Task: estimate the HSE06 result for an added F atom (bonded to 1 Zr at 2.15 Å and 1 Hf at 2.16 Å with an angle of 108°; 0.8 Å into the orthorhombic Hf0.5Zr0.5O2 from the interface) at an O vacancy with added 2 F (charge 0; 0.7 Å into the orthorhombic Hf0.5Zr0.5O2 from the interface) in a stack of Hf$_{0.5}$Zr$_{0.5}$O$_{2}$ (orthorhombic, (100) orientation) on SiO$_{2}$ (amorphous) (remark: one small model of the interface; the alloy is an ordered stand-in).
Answer: intrinsic-atomic-orbital (IAO) charge of F (ground state) -0.50 e